We ran DFT (PBEsol) on ScRh<sub>2</sub>Pb (No. 225) and found that its magnetization M is 0.0 μB/atom.